| Crystal | System | Theory | Remark | Fraction of electrons reflected into another band |
|---|---|---|---|---|
| atomically smooth, adsorbate-free Al-terminated CuAl(201̄) in the C2/m structure | cut with its top layer 0.51 Å above the next (Al) layer, termination variant 1, primitive surface cell, cell with β = 125° | r2SCAN | not checked against measurements | 0.34 |
| Al-terminated D022 Al3Nb(001) with a flat, clean surface | primitive in-plane cell | r2SCAN | not checked against measurements | 0.02 |
| hcp Ru(10-11) with a flat, clean surface | cut with its top layer 0.34 Å above the next, primitive surface cell | r2SCAN | not checked against measurements | 0.51 |
| CsCl-type RuAl(111), Ru termination, smooth bare surface | primitive in-plane cell | r2SCAN | not checked against measurements; a lower electronic state was found but not used | 0.41 |
| Al-terminated C15 Al2Y(100) with a flat, clean surface | primitive in-plane cell | r2SCAN | not checked against measurements | 0.27 |
| Al-terminated D513 Ni2Al3(10-10) with a flat, clean surface | primitive in-plane cell | r2SCAN | not checked against measurements | 0.51 |
| fcc Ir(211) with a flat, clean surface | primitive surface cell | r2SCAN | not checked against measurements | 0.36 |
| Zr-terminated P6/mmm Zr4Al3(10-10) with a flat, clean surface | cut with its top layer 0.79 Å above the next (Al) layer, primitive surface cell | r2SCAN | not checked against measurements | 0.07 |